We ran PW91 on CdMgSTe (P3m1, #156) (+3% (0001) biaxial strain, out-of-plane dimension fixed) and found that its lowest optical-branch frequency at the BZ center (negative for an imaginary mode) is 42.99 cm-1.